First-principles data

crystal, system, theory, shortest bond length C-H [Å], longest bond length C-H [Å], bond length C-C [Å], height above the adsorbate-free surface's top heavy atom [Å]
bare Ir(111), "C atom (bonded to 3 H and C) of intact adsorbed HNEtMe, coverage 0.98 per nm²", r2SCAN+rVV10, 1.09, 1.10, 1.51, 3.3